{"formula": "gas-phase reaction Ru(dmpd)2 + Si(NH2)4 → Ru(dmpd)(NH2) + Si(NH2)3(CH(C(CH2)(CH3))2)", "case": "second reactant: a molecular model of an amino group; surface modeled: silicon nitride; dmpd: 2,4-dimethylpentadienyl", "xc": "ωB97M-V//ωB97X-D3(BJ)", "remark": "another of the model's groups binds in the highest saddle, which may lie too low", "Eckart tunneling factor at the highest transition state (100 °C)": 1, "Eckart tunneling factor at the highest transition state (200 °C)": 1, "Eckart tunneling factor at the highest transition state (300 °C)": 1, "Eckart tunneling factor at the highest transition state (400 °C)": 1}
{"formula": "monoclinic Ga2O3", "case": "Li-N pair (LiGa–NO), charge 0, spin 1/2, on the O site with 3 Ga at a mean 1.91 Å and the Ga site with 6 O at a mean 2.00 Å, about C1 symmetry, nucleus: O with 3 Ga at 1.83 to 1.99 Å, 2.63 Å from the atom with the most spin", "xc": "r²SCAN on HSE06 geometries", "quadrupole coupling eQVzz/h of ¹⁷O [MHz]": 4.97, "net spin on the atom (in its Voronoi cell) [electrons]": 0.024}